Simulation summary

According to PBE, Rb2HfF6 (rubidium hexafluorohafnate) (P-3m1, #164) has a density of 4.654 g/cm³, a mean distance to the nearest neighbour of 2.226 Å, a lattice constant a of 6.220 Å, a lattice constant c of 4.935 Å and a mean distance from Rb to its 12 nearest neighbours of 3.134 Å. As measured, it has a = 6.14, c = 4.82 Å (hexagonal, powder, X-ray diffraction card).
At the PBEsol level, BaSrZn2O2S2 (Amm2, #38) shows a density of 5.211 g/cm³, a mean distance to the nearest neighbour of 2.246 Å, a lattice constant a of 5.952 Å, a lattice constant b of 3.852 Å, a lattice constant c of 12.56 Å and a mean distance from Sr to its 4 nearest neighbours of 2.716 Å.
According to PBEsol, Cs6YSc2As3Se3 (P-62m, #189) has a density of 3.975 g/cm³, a mean distance to the nearest neighbour of 3.046 Å, a lattice constant a of 7.947 Å, a lattice constant c of 10.98 Å, a mean distance from Y to its 3 nearest neighbours of 2.758 Å and a mean distance from Sc to its 3 nearest neighbours of 2.596 Å.
At the PBEsol level, La4Pt4Bi3Sb (P-43m, #215) shows a density of 10.81 g/cm³, a mean distance to the nearest neighbour of 2.942 Å, a lattice constant a of 6.841 Å, a mean distance from Bi to its 4 nearest neighbours of 2.984 Å and a mean distance from Sb to its 4 nearest neighbours of 2.899 Å.